We ran HSE06 on triclinic AlInHg2I4 (P1, triclinic) and found that its calculated min. direct gap is 2.111 eV.